DFT (PBEsol) run on TiNiAl4 (Amm2, no. 38) finished: wavenumber of the lowest-lying optical phonon at the Brillouin zone centre (negative if imaginary) = 126.9 1/cm, e-ph coupling constant = 0.323, electronic mean free path ℓ at 300 K = 6.178 nm